DFT results

Si, N in an interstitial position next to N in an interstitial position, charge 0, C2h symmetry, local vibrational mode: the 8th highest of 8, mostly of atoms other than the defect's N and N by r2SCAN => ν_harm 533 1/cm
β-Si3N4(10-10) with 4.5 NH2 and 4.5 NH per nm², band of the symmetric N-H stretch of hydrogen-bonded NH2 bonded to Si (6 modes per cell), 1.3 nm² cell by PBEsol (remark: such values missed their lab check in r2SCAN+rVV10) => intensity-weighted band centre (harmonic) 3260 1/cm
hydroxylated α-Al2O3(0001) slab bearing 15.3 bridging OH per square nanometer of surface, band of the bend of OH bonded to two Al and Hf (the higher in wavenumber of 2 such; 2 modes per cell) at the reacting site before the step O-HfCl3* + H2O → O-HfCl2(OH)* + HCl (earlier: HfCl4 binds at O-H and loses Cl as HCl), A_cell = 1.4 nm² by PBEsol (remark: such values missed their lab check in r2SCAN+rVV10) => intensity-weighted band centre (harmonic) 1081 1/cm
SiO2(101) (α-cristobalite, 4.9 single silanols/nm²), band of the Si-O stretch of OH bonded to Si (mixed with the motion of the slab's own bonds; one mode per cell) at the reacting site after the step O-H* + Hf(OMe)4 → O-Hf(OMe)3* + MeOH, A_cell = 1.6 nm² by rev-vdW-DF2 (remark: such values missed their lab check in r2SCAN+rVV10; the product may have lower forms) => ν̃_harm 925 1/cm
TiN(111), with a full layer of O in the places of the next N, band of the symmetric Ti-O stretch of O bonded to three Ti (mixed with the motion of the slab's own bonds; the 3rd highest in wavenumber of 3 such; 2 modes per cell), 0.9 nm² cell by r2SCAN+rVV10 (remark: such values missed their lab check in r2SCAN+rVV10; an idealized termination; less sure, as it couples to atoms that were held) => intensity-weighted band centre (harmonic) 311 1/cm
2H-WSe2 (space group P63/mmc, #194), O replacing Se next to a vacant W site, 2H polytype, at the measured lattice, charge 0, Cs symmetry, local vibrational mode: the highest of 4 by PBEsol (remark: the ground state's spin is unsure) => ν_harm 590 1/cm
monoclinic HfO2 (space group P21/c, #14), N replacing O next to Si replacing Hf, charge -1, at a 4-fold site of O, C1 symmetry, local vibrational mode: the highest of 2, mainly a stretch of O-Si by r2SCAN (remark: its lab check passed, but had no case like this) => ν_harm 873 1/cm, wavenumber ν̃ in the harmonic approximation (Si-30 replacing Si-28 on the defect's Si site) 866 1/cm
4H-SiC, vacant Si site next to H in an interstitial position, 4H polytype, charge -3, Cs symmetry, local vibrational mode: the 3rd highest of 3 found about its light atoms, a bend or wag of H across its bond to C by HSE06 at r2SCAN's lattice (remark: further local modes may be missing) => ν_harm 1029 1/cm
AlN, H in an interstitial position next to H in an interstitial position, charge 0, C3v symmetry, local vibrational mode: the 3rd highest of 3, mainly a rattling of the whole H2 molecule by PBEsol at r2SCAN's lattice => ν_harm 942 1/cm
bixbyite In2O3 (space group Ia-3, #206), N replacing O next to Si replacing In, charge 0, C1 symmetry, local vibrational mode: the 3rd highest of 7 found about its light atoms by HSE06 at r2SCAN's lattice (remark: its lab check passed, but had no case like this; the structure may be metastable in r2SCAN) => ν_harm 720 1/cm
2H-MoS2, Nb replacing Mo next to H in an interstitial position, 2H polytype, at the measured lattice, charge 0, Cs symmetry, local vibrational mode: the highest of 3, mainly a stretch of S-H by RPBE (remark: the structure may be metastable in r2SCAN) => ν_harm 2412 1/cm
GaN, F replacing N next to H in an interstitial position, charge +1, C1 symmetry, local vibrational mode: the highest of 4 by r2SCAN => ν_harm 1894 1/cm, vibrational wavenumber in the harmonic approximation using a cell with 72 sites and a single k point 1910 1/cm, harmonic frequency with the defect's H replaced by D 1350 1/cm
pristine Mo(110) slab, band of the up-and-down vibration of H bonded to three Mo (mixed with the in-plane vibration of H bonded to three Mo; one mode per cell) at the reacting site before the step Cl* + H* → HCl (earlier: HCl dissociates at a bond to H), A_cell = 1.1 nm² by rev-vdW-DF2 (remark: such values missed their lab check in r2SCAN+rVV10) => ν̃_harm 1122 1/cm
clean 2×1-reconstructed Ge(001) surface, band of the wag of SiH2 bonded to Ge and Si (mixed with the twist of SiH2 bonded to Ge and Si; one mode per cell) at the reacting site after the step Si2H6(g) → Si2H5* + H* (at neighbouring atoms of two dimers in one row (bare Ge and bare Ge)), A_cell = 2.6 nm² by rev-vdW-DF2 (remark: the product may have lower forms) => ν̃_harm 635 1/cm
gaseous SiOI2, name: diiodooxosilicon by ωB97X-D3(BJ) => harmonic vibrational frequency of mode 1 of 6 (ascending order) 92 1/cm, harmonic vibrational frequency of mode 2 of 6 (ascending order) 208 1/cm, harmonic vibrational frequency of mode 3 of 6 (ascending order) 245 1/cm, harmonic vibrational frequency of mode 4 of 6 (ascending order) 310 1/cm, harmonic vibrational frequency of mode 5 of 6 (ascending order) 486 1/cm, harmonic vibrational frequency of mode 6 of 6 (ascending order) 1274 1/cm
monoclinic ZrO2, La replacing Zr next to H in an interstitial position, charge 0, C1 symmetry, local vibrational mode: the highest of 2, mainly a stretch of O-H by r2SCAN (remark: the structure may be metastable in r2SCAN; rough, as the stretch pulls hard on its neighbours) => ν_harm 3391 1/cm, harmonic frequency with the defect's H replaced by D 2466 1/cm, harmonic LVM frequency with one ¹⁶O located 0.98 Å from the defect H replaced by ¹⁸O 3380 1/cm
beta-Ga2O3 (space group C2/m, #12), Fe replacing Ga next to H in an interstitial position, charge +1, at a 6-fold site of Ga, Cs symmetry, local vibrational mode: the highest of 3, mainly a stretch of O-H by HSE06 at r2SCAN's lattice (remark: rough, as the stretch pulls hard on its neighbours) => ν_harm 2172 1/cm
gaseous CHClI⁺, singlet, cation of: chloroiodomethyl radical by ωB97X-D3(BJ) => harmonic vibrational frequency of mode 1 of 6 (ascending order) 248 1/cm, harmonic vibrational frequency of mode 2 of 6 (ascending order) 675 1/cm, harmonic vibrational frequency of mode 3 of 6 (ascending order) 837 1/cm, harmonic vibrational frequency of mode 4 of 6 (ascending order) 1021 1/cm, harmonic vibrational frequency of mode 5 of 6 (ascending order) 1294 1/cm, harmonic vibrational frequency of mode 6 of 6 (ascending order) 3182 1/cm
cassiterite (SnO2), C replacing O, charge +2, C1 symmetry, local vibrational mode: the 2nd highest of 3, mainly a stretch of O-C by HSE06 at r2SCAN's lattice (remark: its lab check passed, but had no case like this) => ν_harm 1317 1/cm